Computed values

C$_{3}$BrN in P2$_{1}$/m
functional: r2SCAN+D3(BJ)
remark: doubtful: it relaxed to a cell whose proportions differ from the given one's by over 8%
lowest zone-center optical phonon frequency (negative if imaginary): 39.63 1/cm

MgZnSe2 in R-3m, -2% biaxial strain in the (0001) plane
functional: GGA-PBEsol
lowest zone-center optical phonon frequency (negative if imaginary): 70.85 1/cm